{"formula": "BCl₃ on clean Ge(111)-(2×2) with adatoms and rest atoms", "case": "undissociated, 0.60 molecules/nm²", "xc": "ωB97M-V//r2SCAN+rVV10", "remark": "the same calculation in r2SCAN+rVV10 missed its lab check; at best metastable, as a reacted form is lower in r2SCAN+rVV10", "E_slab+ads − E_slab − E_ads,free [eV]": -1.17}
{"formula": "SiH3CH3 adsorbed on Si-terminated IrSi(011) (axes b < a < c) precovered with 8.9 CH3 per nm²", "case": "in-plane cell area 1.57 nm²", "xc": "RPBE//rev-vdW-DF2", "remark": "the same calculation in rev-vdW-DF2 missed its lab check on clean surfaces; the layer rearranges into a lower form than its reference", "chemisorption or physisorption energy (negative if bound) [eV]": 0.15}
{"formula": "atomic I adsorbed on Si-terminated NiSi2(111) precovered with 6.1 I per nm²", "case": "1.15 nm² cell", "xc": "rev-vdW-DF2", "remark": "this method missed its lab check on clean surfaces", "chemisorption or physisorption energy (negative if bound) [eV]": -1.97, "adsorption energy relative to that on the clean surface (positive = destabilized) [eV]": 0.55}
{"formula": "C₆H₆-precovered Mo(110) (1.7 C₆H₆ per nm²) with adsorbed H₂O", "case": "in-plane cell area 1.75 nm²", "xc": "RPBE//rev-vdW-DF2", "remark": "the same calculation in rev-vdW-DF2 missed its lab check on clean surfaces", "chemisorption or physisorption energy (negative if bound) [eV]": -0.11}
{"formula": "Si₀.₅Ge₀.₅(100) with OH on each dimer's Si and H on its Ge, on alternate sides of the row, with adsorbed Cl₂", "case": "undissociated, 0.82 molecules/nm²", "xc": "HSE06-D3//r2SCAN+rVV10", "remark": "not checked against measurements; one random arrangement of the alloy; at best metastable, as a reacted form is lower in r2SCAN+rVV10", "E_slab+ads − E_slab − E_ads,free [eV]": -0.37}
{"formula": "SiH₃(NiPr₂) adsorbed on bare wurtzite-phase ZnO(101̄0)", "case": "undissociated, 0.75 molecules/nm²", "xc": "RPBE-D3//r2SCAN+rVV10", "remark": "not checked against measurements; at best metastable, as a reacted form is lower in r2SCAN+rVV10", "E_slab+ads − E_slab − E_ads,free [eV]": -1.47}
{"formula": "HNMe2 adsorbed on bare Ru(101̄0)", "case": "undissociated, 1.09 molecules/nm²", "xc": "vdW-DF2", "remark": "the same calculation in r2SCAN+rVV10 missed its lab check", "E_slab+ads − E_slab − E_ads,free [eV]": -1.22}
{"formula": "pyridine adsorbed on Si(111), with one OH on each top Si atom", "case": "undissociated, 0.87 molecules/nm²", "xc": "r2SCAN+rVV10", "remark": "not checked against measurements; an idealized termination", "E_slab+ads − E_slab − E_ads,free [eV]": -0.68}
{"formula": "Si₃H₈ on NbSi₂(101̄2) with Si termination and an F precoverage of 16.3 per nm²", "case": "in-plane cell area 1.53 nm²", "xc": "rev-vdW-DF2", "remark": "this method missed its lab check on clean surfaces; the surface itself rearranges; the layer rearranges into a lower form than its reference; it may split as it lands; the layer has a lower arrangement that the search missed; may include a further rebuilding of the surface", "chemisorption or physisorption energy (negative if bound) [eV]": -0.45}
{"formula": "Ni(CH₂CHCH₂)₂ on the Al-terminated (101̄1) surface of Ni₂Al₃", "xc": "RPBE//rev-vdW-DF2", "remark": "the same calculation in rev-vdW-DF2 missed its lab check; some starts fell apart, so it may be short-lived", "chemisorption or physisorption energy (negative if bound) [eV]": -2.15, "energy of formation from Ni(s), CH₄(g) and H₂(g) [eV]": 5.61}
{"formula": "MoOBr₃ on the Si-terminated (110) surface of Mo₅Si₃", "xc": "rev-vdW-DF2", "remark": "this method missed its lab check", "chemisorption or physisorption energy (negative if bound) [eV]": -3.66, "formation energy relative to Mo(s), HBr(g), H₂O(g) and H₂(g) [eV]": -4.35}
{"formula": "SnCl₄ precursor or reactant on an unpassivated monoclinic ZrO₂(1̄11) surface", "case": "undissociated, 0.75 molecules/nm²", "xc": "rev-vdW-DF2//r2SCAN+rVV10", "remark": "not checked against measurements", "E_slab+ads − E_slab − E_ads,free [eV]": -2.29}
{"formula": "SiCl₄ adsorbed on silicon-terminated ZrSi₂(021) (lattice axes c < a < b)", "xc": "rev-vdW-DF2", "remark": "this method missed its lab check", "chemisorption or physisorption energy (negative if bound) [eV]": -0.36, "ΔEf (vs. HCl(g), SiH₄(g), H₂(g)) [eV]": -3.52}
{"formula": "CF₄ on clean Cu(100)", "case": "undissociated, 0.99 molecules/nm²", "xc": "vdW-DF2", "remark": "the same calculation in r2SCAN+rVV10 missed its lab check", "E_slab+ads − E_slab − E_ads,free [eV]": -0.16}
{"formula": "RhF₆ on the (111) surface of rhodium precovered with 11.9 aluminum atoms per nm²", "case": "in-plane cell area 1.01 nm²", "xc": "r2SCAN+rVV10//rev-vdW-DF2", "remark": "the same calculation in rev-vdW-DF2 missed its lab check on clean surfaces; it may split as it lands; the search may have missed a lower arrangement of the layer; the slab's lower magnetic state isn't used", "chemisorption or physisorption energy (negative if bound) [eV]": -9.41}
{"formula": "Mo(N(CH3)2)4 adsorbed on Si-terminated tetragonal MoSi2(112) precovered with 4.8 H per nm²", "case": "in-plane cell area 1.65 nm²", "xc": "optB88-vdW//rev-vdW-DF2", "remark": "the same calculation in rev-vdW-DF2 missed its lab check on clean surfaces", "chemisorption or physisorption energy (negative if bound) [eV]": -3.21}
{"formula": "GaEt3 adsorbed on bare monoclinic HfO2(001)", "case": "coverage 0.95 per nm², intact", "xc": "HSE06-D3//r2SCAN+rVV10", "remark": "not checked against measurements; the surface is metastable, as it has a lower form", "E_slab+ads − E_slab − E_ads,free [eV]": -2.04}
{"formula": "Hf(NEtMe)4 adsorbed on GaN(0001), with NH2 on three in four of the top Ga atoms and NH3 on the rest", "case": "undissociated, 0.95 molecules/nm²", "xc": "rev-vdW-DF2//r2SCAN+rVV10", "remark": "not checked against measurements; the slab has an unscreened polarization field", "E_slab+ads − E_slab − E_ads,free [eV]": -0.79}
{"formula": "CoCp(CO)2 adsorbed on hydroxylated β-Ga2O3(010), with 5.8 terminal OH and 5.8 bridging OH per nm²", "case": "undissociated, 0.73 molecules/nm²", "xc": "RPBE-D3//r2SCAN+rVV10", "remark": "not checked against measurements", "E_slab+ads − E_slab − E_ads,free [eV]": -0.68}
{"formula": "SiH₃N(CH₃)₂ on TaSi₂(101̄2) with Si termination and an Br precoverage of 7.9 per nm²", "case": "in-plane cell area 1.53 nm²", "xc": "optB88-vdW//rev-vdW-DF2", "remark": "the same calculation in rev-vdW-DF2 missed its lab check on clean surfaces; the surface itself rearranges; an adsorbed state may be short-lived; it may split as it lands; the layer has a lower arrangement that the search missed; may include a further rebuilding of the surface", "chemisorption or physisorption energy (negative if bound) [eV]": -0.54}
{"formula": "RuCl4 adsorbed on Al-terminated RuAl(100) precovered with 14.9 Al per nm²", "case": "1.07 nm² cell", "xc": "optB88-vdW//rev-vdW-DF2", "remark": "the same calculation in rev-vdW-DF2 missed its lab check on clean surfaces; an adsorbed state may be short-lived; the layer is metastable", "chemisorption or physisorption energy (negative if bound) [eV]": -5.86, "adsorption energy relative to that on the clean surface (positive = destabilized) [eV]": 1.08}
{"formula": "GeH4 adsorbed on a free monolayer of WS2", "case": "coverage 0.72 per nm², intact", "xc": "RPBE-D3//r2SCAN+rVV10", "remark": "not checked against measurements", "E_slab+ads − E_slab − E_ads,free [eV]": -0.23}
{"formula": "WCl5 adsorbed on bare Al(111)", "case": "coverage 0.91 per nm², intact", "xc": "rev-vdW-DF2", "remark": "the same calculation in r2SCAN+rVV10 missed its lab check", "E_slab+ads − E_slab − E_ads,free [eV]": -2.94}
{"formula": "atomic N adsorbed on GaAs(100)-(2×2), ending in As-S pairs", "case": "coverage 0.78 per nm²", "xc": "HSE06-D3//r2SCAN+rVV10", "remark": "not checked against measurements", "E_slab+ads − E_slab − E_ads,free [eV]": -3.79, "E_ads (vs. ½ N₂) [eV]": 1.12}
{"formula": "CO-precovered Ir(211) (7.3 CO per nm²) with adsorbed IrF₆", "case": "in-plane cell area 1.09 nm²", "xc": "rev-vdW-DF2", "remark": "this method missed its lab check on clean surfaces; the layer has a lower arrangement that the search missed", "chemisorption or physisorption energy (negative if bound) [eV]": -2.54}
{"formula": "EtSH adsorbed on 4H-SiC(000-1), with one H on each top C atom", "case": "undissociated, 1.02 molecules/nm²", "xc": "rev-vdW-DF2//r2SCAN+rVV10", "remark": "not checked against measurements", "E_slab+ads − E_slab − E_ads,free [eV]": -0.30}
{"formula": "Ru(EtCp)2 adsorbed on amorphous Al2O3 with 7.2 F per nm²", "case": "undissociated, 0.45 molecules/nm²", "xc": "HSE06-D3//r2SCAN+rVV10", "remark": "not checked against measurements; one small patch, and a learned potential made the glass; the surface is metastable, as it has a lower form", "E_slab+ads − E_slab − E_ads,free [eV]": -1.37}
{"formula": "pyridine adsorbed on bare GaP(110)", "case": "coverage 0.80 per nm², intact", "xc": "ωB97M-V//r2SCAN+rVV10", "remark": "the same calculation in r2SCAN+rVV10 missed its lab check", "E_slab+ads − E_slab − E_ads,free [eV]": -1.46}
{"formula": "MoCl₄ on Mo₃Si(110) with Si termination and an I precoverage of 5.9 per nm²", "case": "in-plane cell area 1.35 nm²", "xc": "rev-vdW-DF2", "remark": "this method missed its lab check on clean surfaces", "chemisorption or physisorption energy (negative if bound) [eV]": -0.37}
{"formula": "Si₂H₆ adsorbed on the clean In₀.₅Ga₀.₅As(110) surface", "case": "undissociated, 0.69 molecules/nm²", "xc": "r2SCAN+rVV10", "remark": "this method missed its lab check; the alloy is an ordered stand-in", "E_slab+ads − E_slab − E_ads,free [eV]": -0.60}
{"formula": "InMe3 adsorbed on bare InAs(110)", "case": "coverage 0.64 per nm², intact", "xc": "r2SCAN+rVV10", "remark": "this method missed its lab check; partly dissociated, with a bond stretched by over 18%; at best metastable, as a reacted form is lower in r2SCAN+rVV10", "E_slab+ads − E_slab − E_ads,free [eV]": -1.34}
{"formula": "SiCl₃CH₃ on (131)-oriented C54 TiSi₂ with a mixed Si/Ti terminating layer (crystal axes chosen so that a < b < c)", "xc": "r2SCAN+rVV10//rev-vdW-DF2", "remark": "the same calculation in rev-vdW-DF2 missed its lab check", "chemisorption or physisorption energy (negative if bound) [eV]": -1.00, "formation energy referenced to gas-phase CH₄, SiH₄, HCl and H₂ [eV]": -3.49}